Simulation summary

A-type La₂O₃, nickel substitutional on lanthanum, charge -2, spin 1/2, about C1 symmetry, nucleus: La with 7 O at 2.37 to 2.75 Å, 4.63 Å from the atom with the most spin; DD-PBE0 on HSE06 geometries (remark: hardly checked against measurements for such a metal; the isotropic part lacks core polarization); isotropic hyperfine constant a_iso of ¹³⁹La: 13.7 MHz; ¹³⁹La dipolar hyperfine term A_dip (A∥ = A_iso + 2A_dip): 2.01 MHz